At the r2SCAN ΔSCF on r2SCAN+rVV10 geometries level, a surface Al atom (bonded to 4 O, and to N of the adsorbate; 1.6 Å below the adsorbate-free surface's top heavy atom) beside intact adsorbed aniline on α-Al<sub>2</sub>O<sub>3</sub> with a hydroxylated (0001) facet carrying terminal OH at 5.1 nm⁻² and bridged OH at 5.1 nm⁻² (adsorbed at a surface density of 0.73 × 10¹⁴ per cm²) (remark: at best metastable, as a reacted form is lower; a bond of the surface opens) shows a core-level Al 2p3/2 binding-energy shift (relative to the substrate's own line) of 0.54 eV, an initial-state part of the Al 2p3/2 shift (relative to the substrate's own line) of 0.32 eV and a final-state (screening) part of the Al 2p3/2 shift (relative to the substrate's own line) of 0.22 eV.
According to HSE06 ΔSCF on r2SCAN+rVV10 geometries, a surface Al atom (bonded to 4 N, and to W of the adsorbate; 1.1 Å below the adsorbate-free surface's top heavy atom) beside reacted W(NtBu)2(NMe2)2 (split into C10H24N3W (on Al and N) and C2H6N (on Al)) on clean AlN(10-10) surface (adsorbed at a surface density of 0.59 × 10¹⁴ per cm²) (remark: its lab check passed, but had no case like this; other products may be lower) has a core-level Al 2p3/2 binding-energy shift (relative to the substrate's own line) of 0.16 eV.